Relaxed structures from a DFT study of CoSi (P213); B20 structure, in tension along [110]

They can include metastable forms, forms that only their symmetry keeps from distorting, and reference structures, such as a clean host or a free molecule. Many lattices were held, and may come from another functional.

The crystal (CoSi), relaxed in r2SCAN with its tensile strain held at 1% and its other strains free:
{"group": "P2_1", "cell": {"a": 4.397, "b": 4.368, "c": 4.397, "beta": 90.71}, "sites": [["Co", "2a", 0.1041, 0.854, 0.3549], ["Co", "2a", 0.3952, 0.6454, 0.8539], ["Si", "2a", 0.0937, 0.344, 0.1566], ["Si", "2a", 0.407, 0.1565, 0.6563]]}

The crystal (CoSi), relaxed in r2SCAN with its tensile strain held at 2.5% and its other strains free:
{"group": "P2_1", "cell": {"a": 4.422, "b": 4.35, "c": 4.423, "beta": 91.76}, "sites": [["Co", "2a", 0.1037, 0.8538, 0.3559], ["Co", "2a", 0.3944, 0.6448, 0.8534], ["Si", "2a", 0.0938, 0.3447, 0.1568], ["Si", "2a", 0.4081, 0.1567, 0.6562]]}

The crystal (CoSi), relaxed in r2SCAN with its tensile strain held at 5% and its other strains free:
{"group": "P2_1", "cell": {"a": 4.463, "b": 4.323, "c": 4.47, "beta": 93.47}, "sites": [["Co", "2a", 0.1031, 0.8536, 0.3576], ["Co", "2a", 0.3931, 0.6439, 0.8525], ["Si", "2a", 0.0937, 0.3456, 0.157], ["Si", "2a", 0.4101, 0.1568, 0.6564]]}

The crystal (CoSi), relaxed in r2SCAN with its tensile strain held at 7.5% and its other strains free:
{"group": "P2_1", "cell": {"a": 4.503, "b": 4.296, "c": 4.519, "beta": 95.14}, "sites": [["Co", "2a", 0.102, 0.8541, 0.8587], ["Co", "2a", 0.3925, 0.6425, 0.3515], ["Si", "2a", 0.0931, 0.3469, 0.6572], ["Si", "2a", 0.4126, 0.1565, 0.1566]]}

The crystal (CoSi), relaxed in r2SCAN with its tensile strain held at 10% and its other strains free:
{"group": "P2_1", "cell": {"a": 4.543, "b": 4.271, "c": 4.571, "beta": 96.78}, "sites": [["Co", "2a", 0.1008, 0.8543, 0.3601], ["Co", "2a", 0.3925, 0.6414, 0.8497], ["Si", "2a", 0.0921, 0.3482, 0.1568], ["Si", "2a", 0.4154, 0.1562, 0.657]]}

The crystal (CoSi), relaxed in r2SCAN with its tensile strain held at 12.5% and its other strains free:
{"group": "P2_1", "cell": {"a": 4.568, "b": 4.251, "c": 4.631, "beta": 98.49}, "sites": [["Co", "2a", 0.0979, 0.8544, 0.3613], ["Co", "2a", 0.3958, 0.6404, 0.845], ["Si", "2a", 0.0899, 0.3498, 0.1556], ["Si", "2a", 0.4198, 0.1554, 0.6573]]}

The crystal (CoSi), relaxed in r2SCAN with its tensile strain held at 15% and its other strains free:
{"group": "P2_1", "cell": {"a": 4.56, "b": 4.233, "c": 4.704, "beta": 100.51}, "sites": [["Co", "2a", 0.0912, 0.8552, 0.863], ["Co", "2a", 0.407, 0.6394, 0.3352], ["Si", "2a", 0.0831, 0.3519, 0.6535], ["Si", "2a", 0.4274, 0.1535, 0.1571]]}

The crystal (CoSi), relaxed in r2SCAN with its tensile strain held at 13.2% and its other strains free:
{"group": "P2_1", "cell": {"a": 4.575, "b": 4.244, "c": 4.646, "beta": 99.02}, "sites": [["Co", "2a", 0.0964, 0.8547, 0.3617], ["Co", "2a", 0.3976, 0.6401, 0.8431], ["Si", "2a", 0.0889, 0.3502, 0.1553], ["Si", "2a", 0.4216, 0.1549, 0.657]]}

The crystal (CoSi), relaxed in PBEsol with its tensile strain held at 1% and its other strains free:
{"group": "P2_1", "cell": {"a": 4.404, "b": 4.375, "c": 4.404, "beta": 90.71}, "sites": [["Co", "2a", 0.1041, 0.8541, 0.3549], ["Co", "2a", 0.3952, 0.6454, 0.8539], ["Si", "2a", 0.0934, 0.3437, 0.1568], ["Si", "2a", 0.4073, 0.1568, 0.6567]]}

The crystal (CoSi), relaxed in PBEsol with its tensile strain held at 2.5% and its other strains free:
{"group": "P2_1", "cell": {"a": 4.429, "b": 4.357, "c": 4.431, "beta": 91.76}, "sites": [["Co", "2a", 0.1037, 0.8539, 0.3559], ["Co", "2a", 0.3944, 0.6449, 0.8534], ["Si", "2a", 0.0934, 0.3443, 0.157], ["Si", "2a", 0.4082, 0.1569, 0.6568]]}

The crystal (CoSi), relaxed in PBEsol with its tensile strain held at 5% and its other strains free:
{"group": "P2_1", "cell": {"a": 4.469, "b": 4.328, "c": 4.478, "beta": 93.47}, "sites": [["Co", "2a", 0.103, 0.8538, 0.3575], ["Co", "2a", 0.3932, 0.6439, 0.8524], ["Si", "2a", 0.0932, 0.3454, 0.1571], ["Si", "2a", 0.4102, 0.1569, 0.6571]]}

The crystal (CoSi), relaxed in PBEsol with its tensile strain held at 7.5% and its other strains free:
{"group": "P2_1", "cell": {"a": 4.509, "b": 4.3, "c": 4.529, "beta": 95.14}, "sites": [["Co", "2a", 0.102, 0.8542, 0.359], ["Co", "2a", 0.3922, 0.6426, 0.8515], ["Si", "2a", 0.0926, 0.3466, 0.157], ["Si", "2a", 0.4126, 0.1566, 0.6576]]}

The crystal (CoSi), relaxed in PBEsol with its tensile strain held at 10% and its other strains free:
{"group": "P2_1", "cell": {"a": 4.546, "b": 4.276, "c": 4.583, "beta": 96.77}, "sites": [["Co", "2a", 0.1011, 0.8543, 0.8604], ["Co", "2a", 0.3917, 0.6416, 0.3502], ["Si", "2a", 0.0917, 0.3476, 0.6567], ["Si", "2a", 0.4149, 0.1564, 0.1585]]}

The crystal (CoSi), relaxed in PBEsol with its tensile strain held at 12.5% and its other strains free:
{"group": "P2_1", "cell": {"a": 4.576, "b": 4.252, "c": 4.643, "beta": 98.43}, "sites": [["Co", "2a", 0.0995, 0.8543, 0.3613], ["Co", "2a", 0.3924, 0.641, 0.848], ["Si", "2a", 0.0905, 0.3486, 0.156], ["Si", "2a", 0.4178, 0.1562, 0.6593]]}

The crystal (CoSi), relaxed in PBEsol with its tensile strain held at 15% and its other strains free:
{"group": "P2_1", "cell": {"a": 4.551, "b": 4.241, "c": 4.723, "beta": 100.58}, "sites": [["Co", "2a", 0.0916, 0.8553, 0.363], ["Co", "2a", 0.4078, 0.6401, 0.836], ["Si", "2a", 0.0811, 0.3509, 0.154], ["Si", "2a", 0.4266, 0.1537, 0.6593]]}

The crystal (CoSi), relaxed in PBEsol with its tensile strain held at 14.53% and its other strains free:
{"group": "P2_1", "cell": {"a": 4.569, "b": 4.24, "c": 4.704, "beta": 100.05}, "sites": [["Co", "2a", 0.0941, 0.8548, 0.3625], ["Co", "2a", 0.4014, 0.6405, 0.8401], ["Si", "2a", 0.0857, 0.3501, 0.1542], ["Si", "2a", 0.4236, 0.1547, 0.6593]]}

The crystal (CoSi), relaxed in PBEsol with its tensile strain held at 14.07% and its other strains free:
{"group": "P2_1", "cell": {"a": 4.575, "b": 4.243, "c": 4.685, "beta": 99.68}, "sites": [["Co", "2a", 0.0952, 0.8548, 0.3623], ["Co", "2a", 0.3994, 0.6405, 0.8417], ["Si", "2a", 0.0867, 0.3498, 0.1547], ["Si", "2a", 0.4225, 0.1548, 0.6591]]}

The crystal (CoSi), relaxed in PBEsol with its tensile strain held at 13.15% and its other strains free:
{"group": "P2_1", "cell": {"a": 4.576, "b": 4.248, "c": 4.66, "beta": 98.95}, "sites": [["Co", "2a", 0.0976, 0.8545, 0.3616], ["Co", "2a", 0.3954, 0.6408, 0.8453], ["Si", "2a", 0.089, 0.3491, 0.1554], ["Si", "2a", 0.4198, 0.1556, 0.6591]]}

The crystal (CoSi), relaxed in RPBE with its tensile strain held at 1% and its other strains free:
{"group": "P2_1", "cell": {"a": 4.472, "b": 4.442, "c": 4.473, "beta": 90.7}, "sites": [["Co", "2a", 0.1049, 0.8549, 0.3556], ["Co", "2a", 0.3944, 0.6446, 0.8547], ["Si", "2a", 0.0934, 0.3438, 0.157], ["Si", "2a", 0.4073, 0.1568, 0.6567]]}

The crystal (CoSi), relaxed in RPBE with its tensile strain held at 2.5% and its other strains free:
{"group": "P2_1", "cell": {"a": 4.498, "b": 4.423, "c": 4.5, "beta": 91.75}, "sites": [["Co", "2a", 0.1048, 0.8548, 0.3565], ["Co", "2a", 0.3935, 0.644, 0.8542], ["Si", "2a", 0.0934, 0.3445, 0.1573], ["Si", "2a", 0.4083, 0.1568, 0.6568]]}

The crystal (CoSi), relaxed in RPBE with its tensile strain held at 5% and its other strains free:
{"group": "P2_1", "cell": {"a": 4.54, "b": 4.393, "c": 4.548, "beta": 93.44}, "sites": [["Co", "2a", 0.1043, 0.8548, 0.8579], ["Co", "2a", 0.3922, 0.6429, 0.3534], ["Si", "2a", 0.0931, 0.3456, 0.6575], ["Si", "2a", 0.4104, 0.1567, 0.1573]]}

The crystal (CoSi), relaxed in RPBE with its tensile strain held at 7.5% and its other strains free:
{"group": "P2_1", "cell": {"a": 4.583, "b": 4.366, "c": 4.6, "beta": 95.06}, "sites": [["Co", "2a", 0.1038, 0.8551, 0.8591], ["Co", "2a", 0.391, 0.6417, 0.3527], ["Si", "2a", 0.0926, 0.3468, 0.6575], ["Si", "2a", 0.4126, 0.1564, 0.1578]]}

The crystal (CoSi), relaxed in RPBE with its tensile strain held at 10% and its other strains free:
{"group": "P2_1", "cell": {"a": 4.623, "b": 4.339, "c": 4.655, "beta": 96.66}, "sites": [["Co", "2a", 0.1031, 0.8554, 0.8602], ["Co", "2a", 0.39, 0.6406, 0.3519], ["Si", "2a", 0.0919, 0.348, 0.6574], ["Si", "2a", 0.4148, 0.1561, 0.1587]]}

The crystal (CoSi), relaxed in RPBE with its tensile strain held at 12.5% and its other strains free:
{"group": "P2_1", "cell": {"a": 4.658, "b": 4.314, "c": 4.715, "beta": 98.28}, "sites": [["Co", "2a", 0.1026, 0.8554, 0.361], ["Co", "2a", 0.3894, 0.6398, 0.8506], ["Si", "2a", 0.091, 0.3491, 0.1569], ["Si", "2a", 0.4173, 0.1558, 0.6599]]}

The crystal (CoSi), relaxed in RPBE with its tensile strain held at 15% and its other strains free:
{"group": "P2_1", "cell": {"a": 4.636, "b": 4.298, "c": 4.802, "beta": 100.29}, "sites": [["Co", "2a", 0.0949, 0.8557, 0.8617], ["Co", "2a", 0.4037, 0.6398, 0.3387], ["Si", "2a", 0.0849, 0.351, 0.6543], ["Si", "2a", 0.425, 0.1535, 0.1599]]}

The crystal (CoSi), relaxed in RPBE with its tensile strain held at 13.5% and its other strains free:
{"group": "P2_1", "cell": {"a": 4.658, "b": 4.307, "c": 4.743, "beta": 99.05}, "sites": [["Co", "2a", 0.0995, 0.8555, 0.3612], ["Co", "2a", 0.3942, 0.6398, 0.8462], ["Si", "2a", 0.0893, 0.3498, 0.1558], ["Si", "2a", 0.4203, 0.155, 0.6594]]}
